Simulation summary

tetragonal Fr2AsOCl4F [I4mm]
functional: r²SCAN+D3(BJ)
mean electronic relative permittivity: 2.679
long-wavelength refractive index (mean over directions): 1.637
birefringence (extraordinary less ordinary index): -0.072

akimotoite (magnesium metasilicate)
functional: r²SCAN+D3(BJ)
lowest optical phonon at the zone centre (negative if imaginary): 299.1 cm⁻¹
mean lattice thermal conductivity at 300 K: 28.61 W/(m K)
lattice thermal conductivity across the c axis at 300 K: 31.17 W/(m K)
mean lattice thermal conductivity at 300 K with a single isotope of each element: 29.21 W/(m K)
expt.: MgSiO3 (enstatite, Pbca): thermal conductivity = 4.5 W/(m K) (298 K, average of literature measurements, mostly 20-35 C), thermal conductivity = 4.34 W/(m K) (293 K)

rhombohedral CaMgO2 [R-3m]
functional: GGA-PBEsol
remark: without LO-TO splitting
top optical phonon: 510 cm⁻¹

RuPtP [F-43m]
functional: RPA@r²SCAN
energy of formation: -0.41 eV per atom

rhombohedral Ba4N2HBr [R-3m], under biaxial strain of +1.5% in the (0001) plane
functional: r²SCANh+SOC
calculated band gap: 1.92 eV

SrAgSCl [P4/nmm], +2.4% uniaxial strain along [001]
functional: GGA-PBEsol
remark: doubtful
static permittivity: 31.9

tetragonal Ag2Sc3Mg [P4/mmm]
functional: GGA-PBEsol
density of states within about 0.2 eV of the Fermi level: 1.020 states/eV per atom
shear modulus (Hill average): 29.23 GPa
Young's modulus (Hill average): 76.73 GPa
elastic constant C11: 101.9 GPa
elastic constant C12: 59.14 GPa
elastic constant C13: 60.69 GPa

TiV2TaSi4 [Pmm2]
functional: vdW-DF2
calculated band gap: 0.00 eV

tetragonal Mg2CuPd [P4/mmm]
functional: PET-OMAD-S (machine-learned potential)
lowest optical phonon at the zone centre (negative if imaginary): 47.16 cm⁻¹

Hf2BTe [R-3m]
functional: HSE12s
volume: 18.9 Å³ per atom

rhombohedral SnSrTe2 [R-3m]
functional: HSEsol
volume: 34.1 Å³ per atom

orthorhombic CuNaSe [Cmcm], pressurized to 2 GPa
functional: GGA-PBEsol
remark: without LO-TO splitting
top optical phonon: 322 cm⁻¹

hexagonal SnSTe [P63mc]
functional: rVV10
lowest optical phonon at the zone centre (negative if imaginary): 25.07 cm⁻¹

tetragonal MgCs2I4 [I4/mmm]
functional: r2SCAN meta-GGA
lowest optical phonon at the zone centre (negative if imaginary): 34.80 cm⁻¹
mean electronic relative permittivity: 3.168
long-wavelength refractive index (mean over directions): 1.780
birefringence (extraordinary less ordinary index): -0.030

orthorhombic Ga5InBa4Si2 [Imm2]
functional: GGA-PBEsol
energy of formation: -0.47 eV per atom

hexagonal GaAl [P-6m2]
functional: v2-sregTM
remark: doubtful
mean Fermi velocity: 15.07 10⁵ m/s